Computed values

cubic ZrO₂(111)/Ag₂GeS₃(100) heterojunction by r2SCAN+rVV10 with HSE06 band edges → VBO (ZrO₂ − Ag₂GeS₃) -1.97 eV, CBO (ZrO₂ − Ag₂GeS₃) 1.40 eV